Calculated properties

RhAl6Si2 (P-62m); DFT (r2SCAN); heat of formation -0.25 eV per atom
Y2ScAl2 (P4/mbm); DFT (r2SCAN); magnetization M 0.00 μ_B/atom